DFT results

Ge in place of one W atom 4.4 Å below the W(110) surface was studied in RPBE on rescaled rev-vdW-DF2 geometries (remark: the same calculation in rev-vdW-DF2 missed its lab check on pure metals), where its Ge_W defect formation energy with chemical potentials from solid Ge and solid W equals 1.19 eV.

Within r2SCAN, Cu substituted at the Zr position in non-crystalline Zr<sub>61</sub>Ni<sub>39</sub> (averaged over sites) (remark: not checked against measurements; a learned potential made the glass; only 2 sites gave a value) is found to have a substitutional formation energy referenced to bulk Cu and bulk Zr of 0.70 eV.

the CoSi<sub>2</sub>(110) slab with one Sn atom substituted at the Co site 3.8 Å below its Co/Si-terminated surface was studied in RPBE on rescaled rev-vdW-DF2 geometries (remark: the same calculation in rev-vdW-DF2 missed its lab check on pure metals), where its substitution energy (Sn taken from solid α-Sn, Co returned to ferromagnetic solid Co) equals 3.78 eV.

Ti_Ru in RuSi(110) (CsCl type, Ru/Si termination, depth 4.2 Å) was studied in rev-vdW-DF2 (remark: this method missed its lab check on pure metals), where its Ti_Ru defect formation energy with chemical potentials from solid Ti and solid Ru equals 0.90 eV.